DFT results

melt-quenched amorphous InGaZnO4 (quench rate 270 K/ps), O atom (bonded to 1 In and 2 Ga; 3.56 Å from the defect) at interstitial H (charge +1; as a hydroxyl; nearest metals Ga at 2.3 Å, Zn at 2.5 Å, Zn at 2.6 Å, Ga at 2.6 Å and Zn at 2.8 Å); r2SCAN meta-GGA (remark: such values missed their lab check; a learned potential made the glass; includes a lasting rearrangement of the glass); oxygen-17 quadrupolar coupling C_Q 5.73 MHz; quadrupole asymmetry parameter η 0.52